conversion of adsorbed MoO(OH)Br2 and adsorbed hydrogen into adsorbed MoOBr2 and adsorbed H2O on Mo(111) / rev-vdW-DF2 (remark: an H atom lies under the surface at this top, so a lower path may exist; the barrier may be far too high, as the path may not begin at the reactant's lowest pose; DFT didn't follow the whole path) / breaking Mo-O bond distance at the TS 2.20 Å / length of the forming O-H bond in the transition state 2.21 Å / magnitude of the TS imaginary frequency with the slab atoms held fixed 566 1/cm / Bader charge on the adsorbate in the transition state (net) -2.14 e / zero-point energy contribution to the forward activation barrier 0.02 eV
O loss from MoOCl4* to give MoCl4* and O* on the Si-terminated (110) facet of Mo3Si already carrying 7.4 Cl adatoms per nm², supercell area of 1.35 nm² / rev-vdW-DF2 (remark: the layer rearranges into a higher form than its reference, and a lower one may exist) / breaking Mo-O bond distance at the TS 2.77 Å / magnitude of the TS imaginary frequency with the slab atoms held fixed 168 1/cm / Bader charge on the adsorbate in the transition state (net) -2.17 e / zero-point energy contribution to the forward activation barrier 0.01 eV